First-principles data

crystal, symmetry, case, method, remark, result
reaction Ti(N(CH3)2)2(NH)Cl* → Ti(N(CH3)2)2(NH)* + Cl* on N/Ti-terminated TiN(100), -, -, r2SCAN+rVV10//rev-vdW-DF2, this method puts whole depositions too far uphill, ΔE of reaction with adsorbates at infinite separation 1.00 eV
Al2Y, Fd-3m, "Y on Al's site paired with interstitial Al, lowest such form found", PBEsol + dilute-defect thermodynamics with r2SCAN vibrations, not checked against measurements, log₁₀ of the thermal-equilibrium defect concentration per lattice site at 400 °C at exact stoichiometry -30.3; base-10 logarithm of the equilibrium number of defects per lattice site at 400 °C in off-stoichiometric material with 0.2 at.% excess aluminum -35.9; base-10 logarithm of the equilibrium number of defects per lattice site at 400 °C in off-stoichiometric material with 0.2 at.% excess yttrium -24.6
gas-phase reaction MoCp2 + Si(NH2)4 → MoH(NHSi(NH2)3)Cp2, -, second reactant: a molecular model of an amino group; surface modeled: silicon nitride, ωB97X-D3(BJ), -, Hirshfeld charge on Mo in the product 0.49 e
β-Ga2O3 (C2/m) with Ta on 4.17% of the Ga sites (1.6×10²¹ cm⁻³), -, "periodic array of neutral dopants, site beside 6 O, at the undoped r2SCAN lattice, no spin-orbit coupling", TASK on r2SCAN geometries, "not checked against measurements; dopant states pin the Fermi level, so the carrier count is an estimate", dopant-induced VB edge shift (host-core reference) -0.079 eV; remaining spectral weight at the top of the valence band 95 %; Ta contribution to the valence band maximum 0.0 %; energy of the minority-spin valence band edge relative to the majority-spin edge -0.001 eV; doping-induced conduction band edge shift (aligned at the host cores) 0.048 eV; CBM spectral weight 73 %
amorphous In-Zn mixed oxide with a molar In-to-Zn ratio of 1:5, -, "O atom (bonded to 1 In and 3 Zn; 2.47 Å from the defect) at interstitial H (charge +1; as a hydroxyl; nearest metals Zn at 2.4 Å, Zn at 2.5 Å, Zn at 2.5 Å, Zn at 2.6 Å and Zn at 2.7 Å)", r²SCAN, such values missed their lab check; a learned potential made the glass; includes a lasting rearrangement of the glass, ¹⁷O quadrupolar coupling constant C_Q 1.41 MHz; quadrupolar asymmetry parameter η_Q 0.70
wurtzite-structure Al0.67Sc0.33N with 16.7% of its cation sites occupied by B, -, "(0001) film at -1% biaxial strain, one quasi-random Al24Sc16B8N48 cell, uniform polarization reversal through the layered hexagonal structure", r²SCAN, not checked against measurements, "polarization switching barrier 267.2 meV per formula unit; energy offset of the reversed-polarization state from the starting state, without dopant migration 26.1 meV per formula unit"
α-Al2O3, R-3c, "Mn on Al's site, charge +1, 3 unpaired electrons, no free-carrier scattering, 1e20 defects/cm³", r2SCAN + T-matrix and Boltzmann transport, this method missed its lab check on dopants that give free carriers; leaves out scattering by the defect's spin or reorientation, average phonon-defect scattering rate at 2 THz due to the mass difference only 0.083 ns⁻¹; average phonon-defect scattering rate at 3 THz due to the mass difference only 0.51 ns⁻¹; average phonon-defect scattering rate at 4 THz due to the mass difference only 2.2 ns⁻¹; average phonon-defect scattering rate at 6 THz due to the mass difference only 36 ns⁻¹; average phonon-defect scattering rate at 8 THz due to the mass difference only 71 ns⁻¹; average phonon-defect scattering rate at 12 THz due to the mass difference only 33 ns⁻¹
amorphous In-Ga mixed oxide with a molar In-to-Ga ratio of 1:5, -, "O atom (of a hydroxyl; neighbours Ga at 1.83 Å (which has 4 O), Ga at 2.16 Å (4 O); H at 0.976 Å; 0.98 Å from the defect) at an O vacancy holding two H (charge +2; as one H on metal and a hydroxyl; the missing O was bonded to 3 Ga; nearest metals Ga at 2.0 Å, Ga at 2.2 Å, Ga at 2.6 Å, Ga at 3.2 Å and Ga at 3.4 Å)", r²SCAN, "such values missed their lab check; a learned potential made the glass; the sign means little, as η is near 1", ¹⁷O quadrupolar coupling constant C_Q 6.91 MHz; quadrupolar asymmetry parameter η_Q 0.80
a-Si3N4 with an areal density of 4.3 per nm² for NH2 and 4.3 per nm² for NH, -, "reaction SiMe2Cl2 → SiC2H6Cl* + Cl* (SiMe2Cl2 = dichlorodimethylsilane), 1.16 nm² cell", r2SCAN+rVV10, not checked against measurements; its edge-sharing tetrahedra may be unusually reactive; one patch of a glass that a learned potential made; the slab has a lower form, energy of the adsorbed products relative to the separated reactants -0.83 eV
ZnO (zinc monoxide), -, "Zn-site Ag paired with a vacancy on the O sublattice, charge -1, atom: O with 3 Zn at 1.93 to 1.94 Å and 1 Ag at 2.36 Å, 2.4 Å from the defect", HSE06 ΔSCF on r2SCAN geometries, such values missed their lab check, O 1s core-level binding energy shift from the defect-free crystal -1.12 eV
polar orthorhombic Hf0.5Zr0.5O2 (space group Pca2_1) with 12.5% of the cations replaced by Ga and 12.5% by Nb, -, "stress-free, one quasi-random Hf12Zr12Ga4Nb4O64 cell", PBEsol, -, "direction-averaged clamped-strain static permittivity 28.2; ε_a at fixed strain (static, long axis) 21.8; low-frequency dielectric constant along [010], clamped cell 31.4; ε_cc(0) at fixed strain, c being the polar axis 31.3"
"p(2×1)-O/Mo(110) (0.5 ML, threefold hollow)", -, "surface Mo atom (bonded to H, O and 10 Mo, and to Ge of the adsorbate; 1.1 Å below the adsorbate-free surface's top heavy atom; one of 2 alike) beside reacted GeH4 (split into GeH3 (on Mo) and H (on Mo)), coverage 0.89 per nm²", r2SCAN+rVV10, other products may be lower, length of the Mo–H bond 1.91 angstrom; length of the Mo–O bond 2.10 angstrom; shortest Mo–Mo bond length 2.61 angstrom; longest Mo–Mo bond length 3.21 angstrom; Mo–Ge(ads) bond length 2.74 angstrom
rutile-type TiO2 with 1 Al on the Ti sublattice and 1 F on the O sublattice per 8-formula-unit cell, -, "lowest arrangement found, (110) film at +2% biaxial strain, space group P1", r2SCAN+rVV10, not checked against measurements, average bond length d_av of Al 1.920 angstrom; shortest Al–ligand distance 1.893 angstrom; ECoN(Al) 5.9; largest aluminum shift from the ideal position 0.04 angstrom; average bond length d_av of Ti 1.950 angstrom; shortest Ti–ligand distance 1.801 angstrom
fluorinated m-HfO2(-111) slab with 18.3 F atoms per nm² of surface, -, "C atom (bonded to H and 2 O) of intact adsorbed HCOOH, coverage 0.76 per nm²", r2SCAN ΔSCF on r2SCAN+rVV10 geometries, "not checked against measurements; the surface is metastable, as it has a lower form; a bond of the surface opens; less sure, as electrons probably drifted into a level that the hole pulls down", shift in carbon 1s binding energy from that of carbon bonded to H and 2 O in HCOOH vapour 0.78 eV; final-state (screening) part of the C 1s shift (relative to C bonded to H and 2 O in gaseous HCOOH) -1.62 eV
electron-attachment-induced cleavage of vapor-phase SiHFCl into neutral SiFCl and the atomic hydrogen anion, -, -, ωB97M-V//ωB97X-D3(BJ), not checked against measurements, 0 K thermochemical threshold energy 0.94 eV
polar orthorhombic (Pca21) HfO2 with Ca on 3.12% of the cation sites and compensating vacancies on 1.56% of the O sites, -, "clamped to the polar phase's (001) plane at -3% biaxial strain, in its own lowest orientation, one quasi-random Hf31CaO63 cell", r²SCAN, not checked against measurements, short lattice constant of the pseudocubic cell 4.883 angstrom; middle pseudocubic lattice parameter 5.093 angstrom; longest pseudocubic lattice constant 5.309 angstrom